Simulation summary

Ni6BiSb (Cmmm) by vdW-DF3-opt2 => D(E) averaged from about 0.4 eV below to about 0.4 eV above EF 0.945 states/eV per atom, enthalpy of mixing ΔH_mix from the I4/mmm end members Ni3Sb and Ni3Bi 5.142 meV/atom
Ti3MoGe2 (P2/m) by DFT (LDA) => D(E) averaged from about 0.4 eV below to about 0.4 eV above EF 0.711 states/eV per atom